Computed values

| compound | case | theory | remark | result |
|---|---|---|---|---|
| melt-quenched amorphous InGaZnO4 (quench rate 3 K/ps) | O atom (neighbours Zn at 1.95 Å (which has 3 O), Zn at 1.95 Å (4 O), Zn at 2.09 Å (5 O), In at 2.10 Å (5 O); 2.7 Å from the defect) at an O vacancy holding two H (charge 0; as two H on metals; the missing O was bonded to 1 In, 1 Ga and 1 Zn; nearest metals Zn at 2.1 Å, In at 2.1 Å, Zn at 2.7 Å, Ga at 3.0 Å and Ga at 3.1 Å) | LAK on r2SCAN geometries | such values missed their lab check; a learned potential made the glass | ¹⁷O quadrupole coupling C_Q (eQV_zz/h) -2.03 MHz; quadrupolar asymmetry parameter η_Q 0.72 |
| In-Ga-Zn oxide (amorphous, 5:1:6 metal atomic ratio) | O atom (bonded to 1 In and 3 Zn at 1.94 to 2.19 Å), defect-free quenched configuration #2 | HSE06 on r2SCAN geometries | such values missed their lab check; a learned potential made the glass | ¹⁷O quadrupole coupling C_Q (eQV_zz/h) -1.55 MHz |
| amorphous In2O3 (a-In2O3) | O atom (bonded to 4 In at 2.13 to 2.37 Å), defect-free quenched configuration #2 | LAK on r2SCAN geometries | such values missed their lab check; a learned potential made the glass | ¹⁷O quadrupole coupling C_Q (eQV_zz/h) 1.03 MHz |
| In-Ga-O in the amorphous phase (In:Ga at. ratio 1:5) | O atom (bonded to 1 In and 2 Ga; 3.54 Å from the defect) at interstitial H (charge +1; as a hydroxyl; nearest metals Ga at 2.4 Å, Ga at 2.5 Å, In at 2.7 Å, Ga at 2.8 Å and Ga at 3.0 Å) | HSE06 on r2SCAN geometries | such values missed their lab check; a learned potential made the glass | ¹⁷O quadrupole coupling C_Q (eQV_zz/h) -4.49 MHz |
| In-Ga-Zn oxide (amorphous, 1:3:6 metal atomic ratio) | O atom (bonded to 2 Ga and 1 Zn; to 2 Ga and 2 Zn without the defect; 3.04 Å from the defect) at an O vacancy (charge +2; the missing O was bonded to 1 In, 2 Ga and 1 Zn; nearest metals Zn at 2.3 Å, In at 2.6 Å, Ga at 2.8 Å, Ga at 2.9 Å and Ga at 3.1 Å) | LAK on r2SCAN geometries | such values missed their lab check; a learned potential made the glass; the sign means little, as η is near 1 | ¹⁷O quadrupole coupling C_Q (eQV_zz/h) 4.18 MHz |
| In-Ga-Zn oxide (amorphous, 3:1:2 metal atomic ratio) | O atom (bonded to 1 In, 1 Ga and 1 Zn at 1.85 to 2.06 Å), defect-free quenched configuration #3 | r2SCAN | such values missed their lab check; a learned potential made the glass | ¹⁷O quadrupole coupling C_Q (eQV_zz/h) 5.18 MHz; quadrupolar asymmetry parameter η_Q 0.20 |
| amorphous In-Ga-Zn oxide (In:Ga:Zn = 3:1:1) | O atom (bonded to 2 In, 1 Ga and 1 Zn; 2.89 Å from the defect) at interstitial H (charge -1; as H on metal; nearest metals Zn at 1.7 Å, In at 1.9 Å, In at 3.0 Å, In at 3.3 Å and Ga at 3.4 Å) | LAK on r2SCAN geometries | such values missed their lab check; a learned potential made the glass; usually not the lowest form at this charge | ¹⁷O quadrupole coupling C_Q (eQV_zz/h) 2.94 MHz |
| amorphous In-Ga-Zn oxide (In:Ga:Zn = 2:2:1) | O atom (bonded to 3 In and 1 Ga; to 2 In and 1 Ga without the defect; 3.18 Å from the defect) at interstitial H (charge -1; as H on metal; nearest metals Ga at 1.6 Å, In at 2.7 Å, Zn at 2.8 Å, In at 3.1 Å and Ga at 3.5 Å) | HSE06 on r2SCAN geometries | such values missed their lab check; a learned potential made the glass; usually not the lowest form at this charge; includes a lasting rearrangement of the glass | ¹⁷O quadrupole coupling C_Q (eQV_zz/h) 3.82 MHz |
| amorphous Ga2O3 (a-Ga2O3) | O atom (bonded to 3 Ga; 3.45 Å from the defect) at an O vacancy holding two H (charge +2; as one H on metal and a hydroxyl; the missing O was bonded to 3 Ga; nearest metals Ga at 1.8 Å, Ga at 1.9 Å, Ga at 2.2 Å, Ga at 2.8 Å and Ga at 2.9 Å) | LAK on r2SCAN geometries | such values missed their lab check; a learned potential made the glass | ¹⁷O quadrupole coupling C_Q (eQV_zz/h) 5.73 MHz |